Computed values

YScPd2 (Fm-3m), same cell size and shape as YScCu2 by PET-OMat-S (machine-learned potential) (remark: without LO-TO splitting) -> maximum zone-center phonon frequency (no LO-TO splitting) 210 1/cm
cubic double perovskite Pb2InNbO6 by r²SCAN (remark: without LO-TO splitting) -> maximum zone-center phonon frequency (no LO-TO splitting) 840 1/cm